Within PBEsol, Cu at the bcc Mo Σ11 (113)[1-10] symmetric tilt boundary (area per solute atom of 0.99 nm²) (remark: the same calculation in r2SCAN missed its lab check) is found to have a segregation energy at the most stable site, relative to a substitutional site in bulk Mo (negative = favorable segregation) of -0.95 eV.